| compound | symmetry | system | functional | result | lab value |
|---|---|---|---|---|---|
| tetragonal Cd₂TeSe | P-4m2, tetragonal | - | OFR2 | theoretical band gap Eg 0.69 eV | - |
| hexagonal silicon carbide (SiC) | P-6m2, hexagonal | +1% strain along the [11-20] axis, no transverse cell relaxation | rev-vdW-DF2 | theoretical smallest valence-to-conduction band gap at the same k-point 1.779 eV | unstrained SiC (3C, F-43m): smallest direct gap = 6.0 eV (298 K) |
| rhombohedral In₅N₂P₂As | R3m, rhombohedral | biaxial ε∥ = +0.8%, (0001) plane | DFT-r2SCAN | electronic density of states near the Fermi level (within about 0.2 eV) 0.072 states/eV per atom; strain energy 1.283 meV per atom; avg. in-plane stress (+ = tension) 1.141 GPa | - |
| rhombohedral Ga₂CaP₂O₇ | R32, rhombohedral | - | DFT-r2SCAN | volumetric mass density 3.323 g/cm³; avg. NN distance rNN 1.729 Å; a-axis lattice constant 5.030 Å; cell parameter along the c axis 24.18 Å; average nearest-neighbor distance at the 3-coordinate P site 1.637 Å | - |
| MgTiCuZn | F-43m | +3% biaxial strain in the (110) plane | DFT-r2SCAN | electronic density of states near the Fermi level (within about 0.2 eV) 0.512 states/eV per atom; mean Fermi velocity ⟨vF⟩ 4.323 10⁵ m/s; strain energy 17.26 meV per atom; avg. in-plane stress (+ = tension) 5.681 GPa | - |
| cubic trimanganese silicide (Mn₃Si) | Pm-3n, cubic | - | DFT-PBEsol | electronic density of states near the Fermi level (within about 0.2 eV) 1.390 states/eV per atom; near-EF spin polarization 31.78 %; isotropic shear modulus μ (Hill approximation) 114.6 GPa; Hill Young's modulus EH 301.3 GPa; second-order elastic constant C11 450.1 GPa; second-order elastic constant C12 181.5 GPa | - |
| orthorhombic TiNa₂K₂Te₄ | C222, orthorhombic | biaxial ε∥ = +1%, (100) plane | DFT-HSE06 | maximum distance from Na to its first-shell neighbors 3.064 Å; out-of-plane strain ε⊥ for the (100) orientation -0.431 % | - |
| tetragonal ZnPt₂Mg | P4/mmm, tetragonal | - | MS2 | V/N 14.5 Å^3/atom | - |